{"formula": "bare Si(100), with buckled dimers (p(2×2)) versus dried amorphous SiO2, with strained, exposed Si and 1.4 free OH per nm²", "case": "initial uptake of GeCl4 with no inhibitor, precursor pressure at the surface 10 Pa", "xc": "transition-state theory on r2SCAN+rVV10 (no better than guessing on published processes)", "remark": "this method missed its lab check on sticking probabilities; first steps on ideal surfaces, not a film's selectivity; one patch of a glass that a learned potential made; the limits are for a further step that takes 1 s or no time; the slab has a lower form; this approach missed its lab check on selectivity; uptake on bare Si may be too low", "lower limit of log10 of the uptake rate on bare Si over that on dried SiO2 (400 °C)": 2.8, "lower limit of log10 of the uptake rate on bare Si over that on dried SiO2 (500 °C)": 2.5, "lower limit of log10 of the uptake rate on bare Si over that on dried SiO2 (600 °C)": 2.4, "upper limit of log10 of the uptake rate on bare Si over that on dried SiO2 (400 °C)": 6.6, "upper limit of log10 of the uptake rate on bare Si over that on dried SiO2 (500 °C)": 6.1, "upper limit of log10 of the uptake rate on bare Si over that on dried SiO2 (600 °C)": 5.5}